DFT results

When monoclinic BaCuSbSe3 [P21/m] is calculated with DFT (PBEsol), the ΔEf is -0.8 eV per atom.
We ran r2SCAN meta-GGA on cubic BaF2 [Fm-3m] (input structure in space group C2/m) and found that its calculated density is 4.918 g/cm^3, its average nearest-neighbor distance is 2.679 Å, its length of lattice vector a is 6.187 Å and its shortest distance between barium and a neighbouring atom is 2.679 Å. In experiments on it, the density is 4.89 g/cm³ (undoped) and a = 6.2 Å (cubic, 300 K).
When trigonal Nb-V-W compound Nb3VW2 [P3m1] is calculated with HSE06 hybrid DFT, the calculated band gap is 0.0 eV.
We ran HSE06 hybrid DFT on tetragonal AgScPbO4 (silver scandium lead oxide) [I-4] (with the lattice vectors of AgScGeO4) and found that its calculated minimum direct band gap is 2.113 eV.